r²SCAN on r²SCAN+rVV10 geometries gives an N atom (bonded to 2 H and C, and to Hf of the surface; donating an H bond to O) of intact adsorbed aniline on clean monoclinic HfO₂(001) surface (θ = 0.95 nm⁻²) (remark: the surface is metastable, as it has a lower form) a Bader charge of N (ground state) of -1.34 e, a Bader charge of N (with the core hole, counting its charge) of -1.32 e and an adsorbate's gain of Bader electrons with the core hole (which overstates the charge transfer) of 0.17.

DFT (r2SCAN) gives a complex of Si-site B and a H interstitial defect in β-silicon nitride [#176] (charge 0, atom: N with 1 H at 1.01 Å and 2 Si at 1.71 Å, 1.0 Å from the defect) a Bader charge of N (ground state) of -2.00 e and a change in the Bader charge of N (from the perfect crystal) of 0.31 e.